Formula, Space group, System, Method, Remark, Result
TiCuSb, I4/mmm, -, PBEsol+DMFT, -, largest lasting moment of a d shell in the paramagnet 0.216 μB; largest instantaneous moment of a d shell 1.708 μB; mass enhancement of the quasiparticles 1.216
Cs2TlTiCl6, Fm-3m, "Zr substituting for Ti, 1 in 4", PBEsol+DMFT, -, largest lasting moment of a d shell in the paramagnet 0.995 μB; largest instantaneous moment of a d shell 1.342 μB
rhombohedral Sr2FeAuO6, "R-3, rhombohedral", "Sr-site La, 1 out of 6", PBEsol+DMFT, not the ground state, largest lasting moment of a d shell in the paramagnet 4.316 μB; largest instantaneous moment of a d shell 4.400 μB
TiMo3S7Te, P3m1, -, PBEsol+DMFT, -, largest lasting moment of a d shell in the paramagnet 0.323 μB; largest instantaneous moment of a d shell 1.742 μB